{"formula": "orthorhombic TiRu₂P₃", "sg": "Pnma", "xc": "r²SCAN+rVV10", "density [g/cm^3]": 6.64, "energy above the lowest-energy combination of other phases [meV/atom]": 79, "cohesion energy [eV per atom]": 5.66, "density of states at the Fermi level [per eV per atom]": 0.30}
{"formula": "half-Heusler MnIrSb", "sg": "F-43m", "xc": "r²SCAN", "mean atomic volume [Å³/atom]": 19.1}
{"formula": "rhombohedral ScIn₃S₆", "sg": "R32", "xc": "r²SCAN+rVV10", "E_form [eV per atom]": -1.11}
{"formula": "trigonal ErH₂Cl", "sg": "P3̄m1", "case": "no spin", "xc": "r²SCAN+rVV10", "E_form [eV per atom]": -1.46}